Calculated properties

| Crystal | Symmetry | System | Functional | Remark | Distance from the Ge atom to its nearest neighbour, Zn (charge -1) [Å] | Displacement of the Ge atom from the lattice site (charge -1) [Å] | Distance from the Ge atom to its nearest neighbour, Zn (charge -2) [Å] | Displacement of the Ge atom from the lattice site (charge -2) [Å] |
|---|---|---|---|---|---|---|---|---|
| ordered ZnSe0.25S0.75 | P-43m | Ge_{Se} defect, an ordered alloy | DD-RSH-CAM | this charge state isn't settled | 2.38 | 0.01 | 2.32 | 0.01 |